Calculated properties

Task: estimate the DFT (PBEsol) result for a substitutional Cr impurity in alpha-Ge (net charge: -1, number of unpaired electrons: 3) (remark: from a small supercell, whose images affect the defect strongly; the host's gap nearly or wholly closes in this functional).
Answer: Cr–Ge stretching force constant for the 3 nearest Ge neighbors 7.3 eV/Å² and k_stretch(Cr–Ge) for the 4th nearest Ge 7.9 eV/Å²